Simulation summary

Within r2SCAN+D3(BJ), a sheet of Te2As2S (two layers, parallel, Te over S) is found to have an electron affinity χ of 3.96 eV.
Within rev-vdW-DF2, a two-dimensional (2D) nanosheet of Sb$_2$S$_2$Te is found to have an electron affinity χ of 5.03 eV.
Within mTASK, a sheet of Sc2Se3 is found to have an electron affinity χ of 4.25 eV.
A two-dimensional (2D) nanosheet of LaFI$_2$ (180°-twisted bilayer, I-on-F stacking) was studied in HSE06+D3, where its electron affinity χ equals 3.36 eV.
A two-dimensional (2D) nanosheet of NiO$_2$ (nickel dioxide) was studied in r2SCAN+D3(BJ), where its electron affinity χ equals 6.91 eV.
Within MGGAC, a two-dimensional (2D) nanosheet of SnAt$_2$ (180°-twisted bilayer, At-on-Sn stacking) is found to have an electron affinity χ of 3.60 eV.
Within LDA, a two-dimensional (2D) nanosheet of NbS$_2$H is found to have an electron affinity χ of 4.54 eV.
A two-dimensional (2D) nanosheet of Mg$_2$Ga$_2$S$_5$ (bilayer, parallel stacking, S over Ga) was studied in rVV10, where its electron affinity χ equals 4.61 eV.
A two-dimensional (2D) nanosheet of BSe (boron monoselenide) was studied in HISS, where its electron affinity χ equals 2.55 eV.